| formula | space group | system | theory | remark | result |
|---|---|---|---|---|---|
| polar orthorhombic Hf₀.₅Zr₀.₅O₂ (space group 29) with cation-site Y at 6.25% and compensating O vacancies on 1.56% of the O sublattice | - | (001) film, -2% biaxial strain, one Hf₁₅Zr₁₅Y₂O₆₃ SQS, lowest-barrier unconstrained switching path found, 32 f.u. | HSE06 on r2SCAN+rVV10 geometries | - | theoretical band gap (at the transition state) 5.14 eV |
| Ge(OH)₂F-SiH₃ + H₂O₂ reaction in water (Ge–Si bond oxidation, cluster model of SiGe) | - | extra explicit H2O: 3, etchant: 1 mol/L, reaction type: multistep oxidation | ωB97M-V/C-PCM//B3LYP-D4 | this method missed its lab check | ΔG(separated reactants → product complex) at 25 °C -422.9 kJ/mol |
| Ru(0001), with a quarter layer of O in hcp hollows (2×2) | - | N atom (in C2H6N; bonded to 2 C, and to 2 Ru of the surface) of the adsorbed product of the step SiMe3(NMe2) → SiMe3* + NMe2*, coverage 0.99 per nm² | RPBE ΔSCF on r2SCAN+rVV10 geometries | its lab check passed, but had no case like this; the product may have lower forms | BE(N 1s) relative to the Fermi edge with single-line experimental calibration 398.47 eV |
| Si2N2O | Cmc21 | vacancy of O, in its lowest form at each charge | DD-r2SCAN | not checked against measurements | lowest principal value of the force dipole tensor at defect charge q = +2, Fermi level at the top of the valence band (positive when it dilates the crystal) -4.4 eV; middle principal elastic dipole moment at charge +2, Fermi level at VBM (sign convention: positive expands the crystal) 2.5 eV; largest elastic dipole eigenvalue at charge +2, Fermi energy at the valence-band maximum (positive if the lattice expands) 7.5 eV |